Computed values

We ran PBEsol on the (100) surface of MnP (Pnma) (10.3 Å film) and found that its electronic density of states near the Fermi level (within about 0.2 eV) is 0.812 states/eV per atom, its near-EF spin polarization is -14.74 % and its maximum atom-resolved spin moment is 1.861 μB.